Calculated properties

wurtzite GaN (space group P63mc), Li on Ga's site next to P on N's site, charge -1, spin 1/2, about C3v symmetry, nucleus: P with 3 Ga at 2.24 Å and 1 Li at 2.37 Å, part of the defect and with the most spin by r2SCAN on HSE06 geometries (remark: the isotropic part lacks core polarization) → isotropic component of the phosphorus-31 hyperfine tensor 595 MHz, axial hyperfine parameter b of phosphorus-31 (with A∥ = a + 2b) 181 MHz
zinc-blende GaP (space group F-43m), As on Ga's site, charge -1, spin 1/2, about C3v symmetry, nucleus: P with 3 Ga at 2.33 to 2.35 Å and 1 As at 2.42 Å, 2.42 Å from the atom with the most spin, mean of 3 alike by PBEsol on HSE06 geometries (remark: a mean over unlike nuclei or directions; the isotropic part lacks core polarization; in a test radical the isotropic part was over 25% off the all-electron value) → isotropic component of the phosphorus-31 hyperfine tensor 69.6 MHz, axial hyperfine parameter b of phosphorus-31 (with A∥ = a + 2b) 34.1 MHz
zinc-blende InP (space group F-43m), P on In's site next to a vacancy of In, charge 0, spin 1/2, about Cs symmetry, nucleus: P with 4 P at 2.18 to 2.27 Å, part of the defect, 6.6 Å from the atom with the most spin by HSE06 (remark: a lower, rearranged state exists; the isotropic part lacks core polarization) → isotropic component of the phosphorus-31 hyperfine tensor -2.57 MHz, axial hyperfine parameter b of phosphorus-31 (with A∥ = a + 2b) 0.32 MHz